Within r2SCAN, V_O in TiN(001)/m-HfO₂(010)/TiN(001) with 7.5×10¹⁴ cm⁻² extra O (4.6 Å from the electrode's outer plane at interface 1, in the monoclinic HfO2, at a site bonded to 4 Hf, 9.4×10¹³ per cm²) (remark: one site in one model; only metastable here) is found to have a charge state at the electrode's Fermi level of 1 e, a number of Bader electrons that the electrode gains from the defect of 0.36 and a shortest distance across the vacancy, Hf-Hf of 3.36 Å.